{"formula": "MnCrTeO₆", "sg": "#7", "xc": "r²SCAN+U", "formation energy per atom [eV per atom]": -1.77}
{"formula": "TiNbIr₃Zn", "sg": "#129", "xc": "DFT-r2SCAN", "formation energy per atom [eV per atom]": -0.72}
{"formula": "Sr₃Cr₂O₈", "sg": "#5", "xc": "r²SCAN+U", "formation energy per atom [eV per atom]": -2.67}
{"formula": "Li₃MgTaO₅", "sg": "#2", "xc": "DFT-PBE", "formation energy per atom [eV per atom]": -2.52}
{"formula": "rubidium fluoride", "sg": "#194", "xc": "DFT-PBE", "formation energy per atom [eV per atom]": -2.62, "observed": "RbF (Fm-3m): formation enthalpy -549.3 kJ/mol (298 K)"}
{"formula": "LuCoZnGa4", "sg": "Cmmm", "xc": "DFT-r2SCAN", "formation energy per atom [eV per atom]": -0.40}
{"formula": "Mn₃O₂F₂", "sg": "#74", "xc": "r²SCAN+U", "formation energy per atom [eV per atom]": -2.33}
{"formula": "Na₂Fe₃O₆", "sg": "#2", "xc": "r²SCAN+U+rVV10", "formation energy per atom [eV per atom]": -1.65}
{"formula": "LuOF", "sg": "R-3m", "xc": "DFT-HSE06", "formation energy per atom [eV per atom]": -3.95}
{"formula": "K₂NaTiF₆", "sg": "#71", "xc": "r²SCAN+U", "formation energy per atom [eV per atom]": -3.37}
{"formula": "TaRuP", "sg": "#216", "xc": "DFT-r2SCAN", "formation energy per atom [eV per atom]": -0.62}
{"formula": "YRh2Al3", "sg": "P6/mmm", "xc": "DFT-r2SCAN", "formation energy per atom [eV per atom]": -0.94}